Simulation summary

At the rev-vdW-DF2 with HSE06 band edges level, P at the Li position ($\mathrm{P_{Li}}$) in ferroelectric LiNbO$_{3}$ (using elemental reference phases for the atomic chemical potentials) (remark: not checked against measurements) shows a formation energy with the Fermi level at midgap of -0.20 eV and a lowest-formation-energy charge state at midgap of 4 e.

According to r²SCAN, the H interstitial ($\mathrm{H_{i}}$) in NV$_{2}$ (space group #162) (ground-state configuration, H adjacent to 6 V and 2 N) has a Bader charge on H of -0.64 e and a H Bader volume of 4.6 Å³.

At the GGA-PBEsol level, a periodic (110) heterostructure of alternating SrTiO$_{3}$ and SrZrO$_{3}$ perovskite layers (stress-free P21 phase, 1 cation planes alternating with 1, pseudocubic frame with a ≤ b) (remark: the same calculation in r2SCAN+rVV10 missed its lab check; the cell is polar, so this may be a frozen ferroelectric's response; omits the quantum motion that keeps real SrTiO3 non-polar) shows a soft phonon frequency for polarization along a of 92 cm-1, a frequency of the soft mode polarized along b of 92 cm-1, a soft-mode frequency along the c axis of 129 cm-1, a relative weight of the soft mode in the phonon part of the permittivity (E ∥ a) of 0.14, a soft-mode share of the b-axis lattice permittivity of 0.12 and a fractional soft-mode contribution to ε$_{ion}$ along c of 0.11.

According to ωB97M(2) with measured sublimation enthalpies and rev-vdW-DF2's formation energy of the solid, the reaction Co(acac)3(g) + 3/2 SiH3Cl(g) → CoSi(s) + 9/4 CH3CHCHC(CH3)O(g) + 1/2 SiHCl3(g) + 15/4 CO(g) + 7/2 H2(g) (acac: acetylacetonate) (remark: the same calculation in ωB97M-V missed its lab check) has a reaction enthalpy at 298 K of 3.50 eV.

At the r²SCAN+rVV10 level, the etch step *RuO + *Cl → RuOCl(g) (the Ru is an adatom, and takes Cl from the terrace) on Ru(0001) with 4.0×10¹⁴ Cl/cm² on its terrace (in-plane supercell area: 1.01 nm2) (remark: not checked against measurements; a higher saddle may lie on the way; the product is barely a minimum) shows an E$_{TS}$ − E$_{products}$(ads) of 0.01 eV.

According to r²SCAN, a Zn atom (bonded to 4 O; 2.86 Å from the defect) at interstitial H (charge -1; as a hydroxyl; nearest metals In at 2.6 Å, Zn at 2.7 Å, In at 2.8 Å, Zn at 2.8 Å and Zn at 2.9 Å) in amorphous In-Zn mixed oxide with a molar In-to-Zn ratio of 1:2 (remark: such values missed their lab check; a learned potential made the glass; metals trap two of the electrons, and in HSE06 such forms are almost never as stable as charge +1; includes a lasting rearrangement of the glass; the sign means little, as η is near 1) has a C_Q(⁶⁷Zn) of 22.2 MHz and a η (EFG) of 0.96.

According to ωB97M-V/SMD//B3LYP-D4, the aqueous reaction H2O + SnH3(SiH3) → SiH3(OH) + SnH4 (undissociated molecules at 1 mol/L in pure water, no explicit solvent) (remark: checked against only a few measurements) has a Gibbs free energy change for the reaction at 25 °C of -59.1 kJ/mol and a ΔE$_{rxn}$ (electronic) of -43.3 kJ/mol.

According to PBE0-D3(BJ)//ωB97X-D3(BJ), F⁻ production by DEA to gas-phase SiHF$_{2}$ with SiHF as the neutral fragment (remark: not checked against measurements) has a thermochemical threshold at 0 K of 2.01 eV.